First-principles data

Compound & Case & Theory & Remark & Mean initial-state O 1s binding-energy shift (relative to the same atoms without the defect) [eV] \\
\hline
amorphous In-Ga-Zn oxide (In:Ga:Zn = 2:1:1) & 12 O atoms (those within 4 Å of the defect) at an O vacancy holding one H (charge +1; as H on metal; the missing O was bonded to 1 In, 1 Ga and 1 Zn; nearest metals Ga at 1.7 Å, Zn at 2.1 Å, In at 2.1 Å, In at 3.6 Å and In at 3.8 Å) & r²SCAN & not checked against measurements; a learned potential made the glass; without the cell's charged background, about 0.2 eV higher per unit of positive charge & 0.20 \\
melt-quenched amorphous InGaZnO$_4$ (quench rate 270 K/ps) & 22 non-hydroxyl O atoms (those within 4 Å of the defect) at an O vacancy holding two H (charge +2; as one H on metal and a hydroxyl; the missing O was bonded to 1 In, 1 Ga and 2 Zn; nearest metals Ga at 1.8 Å, Zn at 2.1 Å, In at 2.3 Å, Zn at 2.5 Å and Zn at 3.3 Å) & r²SCAN & not checked against measurements; a learned potential made the glass; without the cell's charged background, about 0.2 eV higher per unit of positive charge & 0.07 \\